* Y2H2ClI3 (space group P3m1), Se substituting for Cl, 1 in 4: DFT-LDA (remark: doubtful: the moment doesn't fit the electron count, so bands are partly filled on this k-mesh) net μ_spin per cell 0.552 Bohr magnetons, highest spin moment of any atom 0.104 Bohr magnetons
* orthorhombic Fe3AuO (space group Cmcm), S-on-O substitution (S_O), substituted fraction x = 1/6: r²SCAN N(E) within ~0.4 eV of EF 0.482 states/eV per atom, spin polarization around the Fermi energy -58.31 %, net μ_spin per cell 57.13 Bohr magnetons, highest spin moment of any atom 3.240 Bohr magnetons
* Ba2AuO2Cl (space group R-3m): HSE K0 44 GPa
* orthorhombic ordered Ba0.5Sr0.5PbO2 (space group Cmmm): DFT-LDA formation enthalpy -2.17 eV atom⁻¹
* orthorhombic ordered LaZn2In0.5Ga0.5 (space group Pmm2): SevenNet-0 (machine-learned potential) mean atomic volume 21.6 Å³/atom
* tetragonal WZnAl2 (space group I-4m2), neutral Zn on the W site (Zn_W), 36 atoms/cell: r²SCAN+SOC N(E) within ~0.4 eV of EF 0.192 states/eV per atom
* orthorhombic TiNbMo5 (space group Fmm2), Cr-on-Mo substitution (Cr_Mo) (site 4 of 5), 5% Cr doping: r²SCAN lattice constant a 3.158 Å, lattice constant b 4.502 Å, unit-cell edge length c 31.35 Å, average of the 8 shortest interatomic distances from the doping site 2.704 Å, relative change in volume per atom -0.866 %
* tetragonal HfRh2Ga (space group P4/mmm), Au-on-Rh substitution (Au_Rh), substituted fraction x = 1/16: GGA-PBEsol N(E) within ~0.4 eV of EF 0.535 states/eV per atom
* 1T-chromium diselenide: rev-vdW-DF2 mean atomic volume 19.8 Å³/atom
* tetragonal Sr4In2N (space group I41/amd): vdW-DF3-opt2 N(E) within ~0.4 eV of EF 0.480 states/eV per atom
* tetragonal ordered ZnS0.875Se0.125 (space group P-4m2), Hg-on-Zn substitution (Hg_Zn) (site 3 of 4), 6.25% Hg doping: HSE computed largest gap near EF 2.677 eV, computed electronic gap between occupied and empty levels 2.677 eV
* indium diiodide, slab cut parallel to the (001) plane, ~11 Å thick, outermost I replaced by Br: HSE conduction band minimum below the vacuum level 3.84 eV